Computed values

Q: What does HSE06 hybrid DFT give for the Ir_{Sn} defect in cubic tin dioxide (#205) (1-in-8 replacement)?
A: The substitutional energy is 3.4 eV.

Task: estimate the r2SCAN+D3(BJ)+SOC result for Sn₄GeSSe₉ (#8) (remark: doubtful: it includes the strain energy of another functional's geometry).
Answer: ΔEf -0.4 eV atom⁻¹

Task: estimate the WC result for the RbK₂Bi (112̄0) surface (#187) (12.4 Å thick film) (remark: doubtful: it includes the strain energy of another functional's geometry).
Answer: specific surface energy 0.3 J/m2

Task: estimate the HSE06 hybrid DFT result for the (100) surface of Ti2CuH2 (I4/mmm) (9.3 Å film) (remark: doubtful: it includes the strain energy of another functional's geometry).
Answer: specific surface energy 1.8 J/m2

Task: estimate the N12 result for a neutral Rh vacancy (site 1 of 4) in Nb2Rh9Zn (P4/mmm) (48-atom cell, from the pure elements) (remark: doubtful: it includes the strain energy of another functional's geometry).
Answer: defect formation energy 2.3 eV

Task: estimate the PET-OMat-S (machine-learned potential) result for the Pd_{P}⁰ defect in BaPd₄BiP₂ (#123) (32-atom cell, chemical potentials of the pure elements).
Answer: defect formation energy 0.7 eV

Task: estimate the SG4 result for Ag₅Au₃CuSn₂ (#8) (remark: doubtful: it includes the strain energy of another functional's geometry).
Answer: ΔEf 0.0 eV atom⁻¹

Q: What does rVV10 give for YHI₂ (#160)?
A: The hole effective mass (harmonic mean over directions) is 1.638 mₑ, the Hill shear modulus is 16.44 GPa, the isotropic Young's modulus in the Voigt–Reuss–Hill (VRH) scheme is 41.47 GPa, the stiffness matrix element C11 is 81.22 GPa, the stiffness matrix element C12 is 22.18 GPa and the stiffness matrix element C13 is 9.27 GPa.